Calculated properties

Within r2SCAN meta-GGA, Ti substituting for Co at the Σ11 (113)[1-10] symmetric tilt grain boundary in fluorite CoSi2 (1.07 solute atoms per nm²) is found to have a shortest Ti-Si distance of 2.47 Å, a shortest Ti-Co distance of 2.72 Å and an expansion normal to the boundary, relative to the clean one of 0.02 Å. Within r2SCAN meta-GGA, Ti substituting for Si at the (011) twin boundary in C54 TiSi2 (3.53 solute atoms per nm², with a the shortest axis and c the longest) is found to have a shortest Ti-Si distance of 2.47 Å, a shortest Ti-Ti distance of 2.60 Å, a Bader charge of the Ti solute of 0.96 e and an expansion normal to the boundary, relative to the clean one of 0.16 Å.